DFT results

We ran LDA on Si replacing N (SiN) (next to 4 Sc and 2 Y) in Sc$_{3}$Y$_{2}$N$_{5}$ (No. 71) (site fraction 1/15) (remark: doubtful) and found that its net spin moment of the cell is 0.491 μB and its largest spin moment on one atom is 0.083 μB.
When the (001) surface of lautite (CuAsS) (No. 62) (slab thickness = 8.1 Å) is calculated with PBEsol, the mean distance to the nearest neighbour is 2.200 Å, the distance between the film's outermost nuclei is 6.970 Å and the shortest distance between two atoms is 2.118 Å.
We ran SevenNet-l3i5 (machine-learned potential) on the (001) surface of arsenopyrite-type RuSbTe (slab thickness = 9.1 Å) and found that its surface energy is 0.69 J/m2.
We ran PET-MAD-S 1.6 (machine-learned potential) on ordered Mg$_{0.25}$Zn$_{0.75}$O (No. 8) and found that its volume is 11.8 Å³/atom.